Computed values

We ran HSE06+D3(BJ)//r2SCAN+rVV10 on a single Mg adatom on β-Si3N4(10-10) with 4.5 NH2 and 4.5 NH per nm² (unreacted with the surface) (remark: the same calculation in r2SCAN+rVV10 missed its lab check) and found that its adsorption energy relative to the isolated gas-phase atom (positive = exothermic) is 0.51 eV.